When cubic MnCo in Pm-3m is calculated with r²SCAN, the theoretical bandgap is 0.00 eV.